Computed values

| Crystal | Space group | System | Theory | Remark | Result |
|---|---|---|---|---|---|
| beta-Ga2O3 | C2/m | Ti on Ga's site next to a vacancy of Ga, in its lowest form at each charge | HSE | the supercell may bias an open shell's anisotropy; not checked against measurements | P_min (q = 0), lowest principal value of the elastic dipole tensor Pij (P > 0 for expansion) -11.4 eV; intermediate eigenvalue of the elastic dipole tensor in charge state 0 (positive for lattice expansion) -4.0 eV; elastic dipole tensor, max. principal value (q = 0, > 0 for expansion) 4.7 eV |
| monoclinic HfO2 | - | carbon-on-oxygen substitution adjacent to a tin-on-hafnium substitution, most favourable atomic arrangement for each defect charge | HSE | not checked against measurements | minimum principal component of the elastic dipole tensor, charge state +2, Fermi level at the valence band maximum (positive for expansion) -1.2 eV; second-largest principal value of the elastic dipole tensor Pij at q = +2 with the Fermi level at the valence band edge (positive sign for expansion) 16.3 eV; largest principal elastic dipole component, q = +2, Fermi level referenced to and set at the VBM (positive sign for lattice dilation) 23.3 eV |
| baddeleyite (ZrO2) | - | gallium-on-zirconium substitution adjacent to a silicon-on-zirconium substitution, most favourable atomic arrangement for each defect charge | DD-r2SCAN | not checked against measurements | minimum principal component of the elastic dipole tensor, charge state -1, Fermi level at the valence band maximum (positive for expansion) -16.9 eV; second-largest principal value of the elastic dipole tensor Pij at q = -1 with the Fermi level at the valence band edge (positive sign for expansion) -4.5 eV; largest principal elastic dipole component, q = -1, Fermi level referenced to and set at the VBM (positive sign for lattice dilation) 7.5 eV |
| C | Fd-3m, #227 | substitutional aluminum adjacent to substitutional nitrogen, most favourable atomic arrangement for each defect charge | DD-r2SCAN | - | minimum principal component of the elastic dipole tensor, charge state -1, Fermi level at the valence band maximum (positive for expansion) 23.4 eV; second-largest principal value of the elastic dipole tensor Pij at q = -1 with the Fermi level at the valence band edge (positive sign for expansion) 27.2 eV; largest principal elastic dipole component, q = -1, Fermi level referenced to and set at the VBM (positive sign for lattice dilation) 49.7 eV |
| wurtzite GaN | - | cadmium-on-gallium substitution adjacent to an oxygen-on-nitrogen substitution, most favourable atomic arrangement for each defect charge | DD-r2SCAN | not checked against measurements | P_min (q = 0), lowest principal value of the elastic dipole tensor Pij (P > 0 for expansion) 9.8 eV; intermediate eigenvalue of the elastic dipole tensor in charge state 0 (positive for lattice expansion) 10.3 eV; elastic dipole tensor, max. principal value (q = 0, > 0 for expansion) 10.6 eV |
| wurtzite AlN | P6_3mc, #186 | sulfur-on-nitrogen substitution adjacent to a zirconium-on-aluminum substitution, most favourable atomic arrangement for each defect charge | DD-r2SCAN | not checked against measurements | minimum principal component of the elastic dipole tensor, charge state +1, Fermi level at the valence band maximum (positive for expansion) 27.7 eV; second-largest principal value of the elastic dipole tensor Pij at q = +1 with the Fermi level at the valence band edge (positive sign for expansion) 29.8 eV; largest principal elastic dipole component, q = +1, Fermi level referenced to and set at the VBM (positive sign for lattice dilation) 31.4 eV |
| α-Al2O3 | - | carbon-on-aluminum substitution adjacent to a carbon-on-oxygen substitution, most favourable atomic arrangement for each defect charge | r²SCAN | the supercell may bias an open shell's anisotropy; not checked against measurements | P_min (q = 0), lowest principal value of the elastic dipole tensor Pij (P > 0 for expansion) -2.1 eV; intermediate eigenvalue of the elastic dipole tensor in charge state 0 (positive for lattice expansion) 2.1 eV; elastic dipole tensor, max. principal value (q = 0, > 0 for expansion) 13.5 eV |
| β-Si3N4 | P63/m | Mg on Si's site next to Ti on Si's site, in its lowest form at each charge | HSE | not checked against measurements | P_min (q = 0), lowest principal value of the elastic dipole tensor Pij (P > 0 for expansion) 9.3 eV; intermediate eigenvalue of the elastic dipole tensor in charge state 0 (positive for lattice expansion) 19.7 eV; elastic dipole tensor, max. principal value (q = 0, > 0 for expansion) 33.6 eV |
| alpha-quartz SiO2 | P3221 | Al on Si's site next to As on Si's site, in its lowest form at each charge | HSE | the supercell may bias an open shell's anisotropy; not checked against measurements | minimum principal component of the elastic dipole tensor, charge state +1, Fermi level at the valence band maximum (positive for expansion) -1.2 eV; second-largest principal value of the elastic dipole tensor Pij at q = +1 with the Fermi level at the valence band edge (positive sign for expansion) -0.1 eV; largest principal elastic dipole component, q = +1, Fermi level referenced to and set at the VBM (positive sign for lattice dilation) 2.5 eV |
| c-Si | - | substitutional gold adjacent to substitutional carbon, most favourable atomic arrangement for each defect charge | HSE | - | P_min (q = 0), lowest principal value of the elastic dipole tensor Pij (P > 0 for expansion) -22.9 eV; intermediate eigenvalue of the elastic dipole tensor in charge state 0 (positive for lattice expansion) -15.1 eV; elastic dipole tensor, max. principal value (q = 0, > 0 for expansion) -2.6 eV |
| rutile SnO2 | P4_2/mnm, #136 | aluminum-on-tin substitution adjacent to a zinc-on-tin substitution, most favourable atomic arrangement for each defect charge | r²SCAN | the supercell may bias an open shell's anisotropy; not checked against measurements | minimum principal component of the elastic dipole tensor, charge state -2, Fermi level at the valence band maximum (positive for expansion) -12.5 eV; second-largest principal value of the elastic dipole tensor Pij at q = -2 with the Fermi level at the valence band edge (positive sign for expansion) -7.4 eV; largest principal elastic dipole component, q = -2, Fermi level referenced to and set at the VBM (positive sign for lattice dilation) -4.2 eV |
| zinc-blende GaAs | F-43m, #216 | gallium on the arsenic site adjacent to an oxygen-on-arsenic substitution, most favourable atomic arrangement for each defect charge | HSE | - | minimum principal component of the elastic dipole tensor, charge state -1, Fermi level at the valence band maximum (positive for expansion) -8.9 eV; second-largest principal value of the elastic dipole tensor Pij at q = -1 with the Fermi level at the valence band edge (positive sign for expansion) -7.6 eV; largest principal elastic dipole component, q = -1, Fermi level referenced to and set at the VBM (positive sign for lattice dilation) 1.9 eV |
| rhombohedral perovskite LaAlO3 | - | silicon-on-aluminum substitution adjacent to a missing lanthanum atom, most favourable atomic arrangement for each defect charge | DD-r2SCAN | rough, as the host's stress is far from linear; the supercell may bias an open shell's anisotropy; not checked against measurements | minimum principal component of the elastic dipole tensor, charge state -1, Fermi level at the valence band maximum (positive for expansion) -12.0 eV; second-largest principal value of the elastic dipole tensor Pij at q = -1 with the Fermi level at the valence band edge (positive sign for expansion) -6.5 eV; largest principal elastic dipole component, q = -1, Fermi level referenced to and set at the VBM (positive sign for lattice dilation) -4.6 eV |
| 4H-SiC | - | titanium-on-silicon substitution adjacent to a missing carbon atom, most favourable atomic arrangement for each defect charge | DD-r2SCAN | not checked against measurements | minimum principal component of the elastic dipole tensor, charge state +1, Fermi level at the valence band maximum (positive for expansion) -2.2 eV; second-largest principal value of the elastic dipole tensor Pij at q = +1 with the Fermi level at the valence band edge (positive sign for expansion) -1.0 eV; largest principal elastic dipole component, q = +1, Fermi level referenced to and set at the VBM (positive sign for lattice dilation) 7.9 eV |
| ordered Hf0.5Zr0.5O2 | Pc, #7 | tantalum-on-hafnium substitution adjacent to an yttrium-on-zirconium substitution, alloy with ordered site occupancies, energetically preferred defect structure taken separately for each charge | DD-r2SCAN | not checked against measurements | P_min (q = 0), lowest principal value of the elastic dipole tensor Pij (P > 0 for expansion) 2.1 eV; intermediate eigenvalue of the elastic dipole tensor in charge state 0 (positive for lattice expansion) 3.2 eV; elastic dipole tensor, max. principal value (q = 0, > 0 for expansion) 7.3 eV |
| MgO | Fm-3m | B on Mg's site next to Na on Mg's site, in its lowest form at each charge | HSE | the supercell may bias an open shell's anisotropy; not checked against measurements | minimum principal component of the elastic dipole tensor, charge state +1, Fermi level at the valence band maximum (positive for expansion) 5.3 eV; second-largest principal value of the elastic dipole tensor Pij at q = +1 with the Fermi level at the valence band edge (positive sign for expansion) 9.9 eV; largest principal elastic dipole component, q = +1, Fermi level referenced to and set at the VBM (positive sign for lattice dilation) 13.0 eV |